Simulation summary

Within optB88-vdW, Ni5AuIn2 (I4/mmm) (on the lattice of CoNi5In2) is found to have a net magnetic moment μ of 0.0 μB/atom.
Within r2SCAN, PdAu2InBi intermetallic (#156) is found to have a cell volume per atom of 24 Å^3/atom.